Crystal; Case; Method; Remark; Result
aqueous dissociation ([Hg(C₂H₇NO)(H₂O)₃]^2+ = [Hg(C₂H₇NO)(OH)]^+ + 2 H₂O + H^+); ligand, in any protonation state: ethanolamine; ωB97M-V/SMD//B3LYP-D4 with no outer waters and a literature proton hydration energy; "this method missed its lab check; the method's mean absolute error on like measurements is 4.1 log units"; "dissociation constant (pKa, 25 °C) -4.8; standard reaction Gibbs energy at 25 °C -27.5 kJ/mol"
the reaction HCOOH* → HCO* + OH* on Ru(10-15) precovered with 1.8 PhEt per nm²; 1.69 nm² cell, PhEt: ethylbenzene; optB88-vdW//rev-vdW-DF2; "the same calculation in rev-vdW-DF2 missed its lab check on clean surfaces' barriers; an adsorbed state may be short-lived"; activation barrier relative to the adsorbed reactant 0.23 eV